Computed values

With r2SCAN on r2SCAN+rVV10 geometries, we obtain for reacted Cl2 (split into 2 × Cl (on Mo)) on p(2×1)-O/Mo(110) (0.5 ML, threefold hollow) (coverage 0.89 × 10¹⁴ cm⁻²) (remark: other products may be lower) a Φ (with adsorbate) of 5.21 eV.